First-principles data

Compound, Symmetry, Theory, Mean atomic volume [Å^3/atom]
ordered In0.5Al0.5As0.5Sb0.5, R3m, DFT-LDA, 22
PdPtTe2, R3m, PET-OMAD-S (machine-learned potential), 22
W2Mo, I4/mmm, PET-OMat-S (machine-learned potential), 16
Sn2W2S4TeSe3, P3m1, rVV10, 23